Compound & Symmetry & Functional & Remark & Result \\
\hline
Zn$_{2}$CaO$_{3}$ & P31m & PET-OMAD-S (machine-learned potential) & - & C44 28.16 GPa; ν$_{H}$ 0.389; longitudinal sound velocity v$_{l}$ (polycrystalline) 5.775 km s⁻¹; isotropic aggregate V$_{S}$ 2.462 km s⁻¹; Debye characteristic temperature from elastic data 348.8 K \\
HfAg$_{3}$NaS$_{4}$ & P-43m & PBEsol & - & C44 9.93 GPa; ν$_{H}$ 0.339; longitudinal sound velocity v$_{l}$ (polycrystalline) 3.412 km s⁻¹; isotropic aggregate V$_{S}$ 1.685 km s⁻¹; Debye characteristic temperature from elastic data 194.5 K \\
BaRhSiO6 & P312 & PBEsol & doubtful & C44 34.55 GPa; ν$_{H}$ 0.347; longitudinal sound velocity v$_{l}$ (polycrystalline) 5.633 km s⁻¹; isotropic aggregate V$_{S}$ 2.725 km s⁻¹; Debye characteristic temperature from elastic data 382.6 K \\
Zn$_{4}$HgTe$_{5}$ & P3m1 & MACE-MPA-0 (machine-learned potential) & - & C44 16.30 GPa; ν$_{H}$ 0.312; longitudinal sound velocity v$_{l}$ (polycrystalline) 3.437 km s⁻¹; isotropic aggregate V$_{S}$ 1.797 km s⁻¹; Debye characteristic temperature from elastic data 190.1 K \\
In4GeBi2S & I-42m & PET-MAD-S 1.6 (machine-learned potential) & - & C44 26.91 GPa; ν$_{H}$ 0.308; longitudinal sound velocity v$_{l}$ (polycrystalline) 3.264 km s⁻¹; isotropic aggregate V$_{S}$ 1.720 km s⁻¹; Debye characteristic temperature from elastic data 179.1 K \\
FeV$_{2}$ & P-3m1 & PET-OMat-S (machine-learned potential) & - & C44 106.4 GPa; ν$_{H}$ 0.311; longitudinal sound velocity v$_{l}$ (polycrystalline) 6.587 km s⁻¹; isotropic aggregate V$_{S}$ 3.453 km s⁻¹; Debye characteristic temperature from elastic data 500.0 K \\
V$_{3}$TiC$_{2}$ & P3m1 & SevenNet-0 (machine-learned potential) & - & C44 50.70 GPa; ν$_{H}$ 0.328; longitudinal sound velocity v$_{l}$ (polycrystalline) 6.814 km s⁻¹; isotropic aggregate V$_{S}$ 3.451 km s⁻¹; Debye characteristic temperature from elastic data 508.0 K \\
TaZrYO$_{6}$ & P4$_{2}$nm & SevenNet-l3i5 (machine-learned potential) & - & C44 68.24 GPa; ν$_{H}$ 0.317; longitudinal sound velocity v$_{l}$ (polycrystalline) 6.814 km s⁻¹; isotropic aggregate V$_{S}$ 3.530 km s⁻¹; Debye characteristic temperature from elastic data 494.8 K \\
YCo2NiB & P4/mmm & PET-OMat-S (machine-learned potential) & - & C44 35.81 GPa; ν$_{H}$ 0.318; longitudinal sound velocity v$_{l}$ (polycrystalline) 5.756 km s⁻¹; isotropic aggregate V$_{S}$ 2.975 km s⁻¹; Debye characteristic temperature from elastic data 427.8 K \\
Sc2RuPd & P4/mmm & PET-OMat-S (machine-learned potential) & - & C44 47.53 GPa; ν$_{H}$ 0.307; longitudinal sound velocity v$_{l}$ (polycrystalline) 5.182 km s⁻¹; isotropic aggregate V$_{S}$ 2.734 km s⁻¹; Debye characteristic temperature from elastic data 351.5 K \\
InScN$_{2}$ & P4/nmm & PET-OMAD-S (machine-learned potential) & - & C44 120.0 GPa; ν$_{H}$ 0.245; longitudinal sound velocity v$_{l}$ (polycrystalline) 7.122 km s⁻¹; isotropic aggregate V$_{S}$ 4.138 km s⁻¹; Debye characteristic temperature from elastic data 599.3 K \\
Nb$_{5}$HfC$_{3}$N$_{3}$ & P3m1 & MACE-MPA-0 (machine-learned potential) & - & C44 150.2 GPa; ν$_{H}$ 0.291; longitudinal sound velocity v$_{l}$ (polycrystalline) 7.815 km s⁻¹; isotropic aggregate V$_{S}$ 4.244 km s⁻¹; Debye characteristic temperature from elastic data 628.4 K \\
Rh$_{2}$FeTa & P4/mmm & MACE-MPA-0 (machine-learned potential) & - & C44 132.0 GPa; ν$_{H}$ 0.297; longitudinal sound velocity v$_{l}$ (polycrystalline) 5.525 km s⁻¹; isotropic aggregate V$_{S}$ 2.968 km s⁻¹; Debye characteristic temperature from elastic data 406.6 K \\
HfAgSb & P4/nmm & PET-OMat-S (machine-learned potential) & doubtful: it relaxed to a cell whose proportions differ from the given one's by over 8% & C44 15.50 GPa; ν$_{H}$ 0.371; longitudinal sound velocity v$_{l}$ (polycrystalline) 3.093 km s⁻¹; isotropic aggregate V$_{S}$ 1.401 km s⁻¹; Debye characteristic temperature from elastic data 165.9 K \\
Cu$_{3}$HfS$_{4}$ & I-42m & PET-MAD-S 1.6 (machine-learned potential) & - & C44 22.86 GPa; ν$_{H}$ 0.402; longitudinal sound velocity v$_{l}$ (polycrystalline) 4.402 km s⁻¹; isotropic aggregate V$_{S}$ 1.783 km s⁻¹; Debye characteristic temperature from elastic data 225.4 K \\
InAuS$_{2}$ & R-3m & PET-OMAD-S (machine-learned potential) & - & C44 6.37 GPa; ν$_{H}$ 0.389 \\
LiNbIrTl & F-43m & PBEsol & - & C44 82.70 GPa; ν$_{H}$ 0.342; longitudinal sound velocity v$_{l}$ (polycrystalline) 4.346 km s⁻¹; isotropic aggregate V$_{S}$ 2.128 km s⁻¹; Debye characteristic temperature from elastic data 282.8 K \\
RhRuZr$_{2}$ & Fm-3m & PBEsol & - & C44 57.84 GPa; ν$_{H}$ 0.393; longitudinal sound velocity v$_{l}$ (polycrystalline) 5.125 km s⁻¹; isotropic aggregate V$_{S}$ 2.148 km s⁻¹; Debye characteristic temperature from elastic data 281.0 K \\
MgNaCsSe$_{2}$ & I-4m2 & PET-OMAD-S (machine-learned potential) & - & C44 7.27 GPa; ν$_{H}$ 0.256; longitudinal sound velocity v$_{l}$ (polycrystalline) 3.068 km s⁻¹; isotropic aggregate V$_{S}$ 1.757 km s⁻¹; Debye characteristic temperature from elastic data 187.8 K \\
ZnKSb & P4/nmm & PET-OMAD-S (machine-learned potential) & - & C44 12.31 GPa; ν$_{H}$ 0.254; longitudinal sound velocity v$_{l}$ (polycrystalline) 3.091 km s⁻¹; isotropic aggregate V$_{S}$ 1.776 km s⁻¹; Debye characteristic temperature from elastic data 193.6 K \\
PdV & P4/mmm & PET-OMat-S (machine-learned potential) & - & C44 113.7 GPa; ν$_{H}$ 0.283; longitudinal sound velocity v$_{l}$ (polycrystalline) 5.770 km s⁻¹; isotropic aggregate V$_{S}$ 3.173 km s⁻¹; Debye characteristic temperature from elastic data 435.1 K \\
RbZnSb & P63/mmc & PET-MAD-S 1.6 (machine-learned potential) & - & C44 12.89 GPa; ν$_{H}$ 0.205; longitudinal sound velocity v$_{l}$ (polycrystalline) 3.440 km s⁻¹; isotropic aggregate V$_{S}$ 2.096 km s⁻¹; Debye characteristic temperature from elastic data 214.1 K \\
HfZn3 & Pm-3m & PBEsol & - & C44 81.25 GPa; ν$_{H}$ 0.313; longitudinal sound velocity v$_{l}$ (polycrystalline) 4.253 km s⁻¹; isotropic aggregate V$_{S}$ 2.219 km s⁻¹; Debye characteristic temperature from elastic data 295.2 K \\
Sn$_{2}$AgMgSr & I-4m2 & PET-OMat-S (machine-learned potential) & - & C44 22.19 GPa; ν$_{H}$ 0.287; longitudinal sound velocity v$_{l}$ (polycrystalline) 3.520 km s⁻¹; isotropic aggregate V$_{S}$ 1.925 km s⁻¹; Debye characteristic temperature from elastic data 212.7 K \\
Sc3C & R-3c & SevenNet-0 (machine-learned potential) & - & C44 27.63 GPa; ν$_{H}$ 0.355; longitudinal sound velocity v$_{l}$ (polycrystalline) 5.909 km s⁻¹; isotropic aggregate V$_{S}$ 2.800 km s⁻¹; Debye characteristic temperature from elastic data 346.8 K \\
PtSeO$_{4}$ & I-4 & PBEsol & - & C44 21.88 GPa; ν$_{H}$ 0.239; longitudinal sound velocity v$_{l}$ (polycrystalline) 3.745 km s⁻¹; isotropic aggregate V$_{S}$ 2.194 km s⁻¹; Debye characteristic temperature from elastic data 304.5 K \\
ZnPdLaCa & F-43m & PBEsol & - & C44 25.62 GPa; orientationally averaged unscreened plasma frequency 4.491 eV; direction-averaged ρλ 12.59 10⁻¹⁶ Ω m²; ν$_{H}$ 0.332; longitudinal sound velocity v$_{l}$ (polycrystalline) 3.763 km s⁻¹; isotropic aggregate V$_{S}$ 1.887 km s⁻¹ \\
Bi$_{2}$BeK$_{4}$ & R-3m & PET-OMat-S (machine-learned potential) & - & C44 1.70 GPa; frequency of the highest optical mode at Γ in the computed cell 639.3 cm⁻¹; ν$_{H}$ 0.359; longitudinal sound velocity v$_{l}$ (polycrystalline) 2.277 km s⁻¹; isotropic aggregate V$_{S}$ 1.068 km s⁻¹; Debye characteristic temperature from elastic data 101.8 K \\
CuCo$_{3}$Mo$_{2}$ & R-3m & SevenNet-l3i5 (machine-learned potential) & - & C44 92.57 GPa; ν$_{H}$ 0.313; longitudinal sound velocity v$_{l}$ (polycrystalline) 6.246 km s⁻¹; isotropic aggregate V$_{S}$ 3.260 km s⁻¹; Debye characteristic temperature from elastic data 471.0 K \\
Ga$_{3}$Rh$_{2}$IrSc$_{3}$ & P-62m & PET-OMAD-S (machine-learned potential) & - & C44 56.15 GPa; ν$_{H}$ 0.363; longitudinal sound velocity v$_{l}$ (polycrystalline) 4.545 km s⁻¹; isotropic aggregate V$_{S}$ 2.109 km s⁻¹; Debye characteristic temperature from elastic data 279.8 K \\
AlLaGe$_{2}$ & P-3m1 & PET-MAD-S 1.6 (machine-learned potential) & - & C44 38.93 GPa; ν$_{H}$ 0.286; longitudinal sound velocity v$_{l}$ (polycrystalline) 4.350 km s⁻¹; isotropic aggregate V$_{S}$ 2.380 km s⁻¹; Debye characteristic temperature from elastic data 278.3 K \\
Cd$_{2}$Ag$_{2}$Ba$_{3}$As$_{4}$ & P-3m1 & PBEsol & - & C44 27.03 GPa; ν$_{H}$ 0.253; longitudinal sound velocity v$_{l}$ (polycrystalline) 3.785 km s⁻¹; isotropic aggregate V$_{S}$ 2.176 km s⁻¹; Debye characteristic temperature from elastic data 240.8 K \\